Simulation summary

Compound, Functional, Remark, "Surface migration energy by the hopping mechanism, second easiest direction [eV]", "Adatom–surface atom exchange barrier, E_ex [eV]"
a single W adatom on Ir(110), r2SCAN+rVV10, this method missed its lab check on barriers; the program warned about an electronic state; the slab's magnetism may be an artefact, 2.034, 0.850